Computed values

At the GGA-PBE level, orthorhombic manganese zinc selenide MnZn5Se6 in Pmm2 shows a lattice constant a of 4.066 Å, a lattice constant b of 12.21 Å and a lattice constant c of 5.752 Å.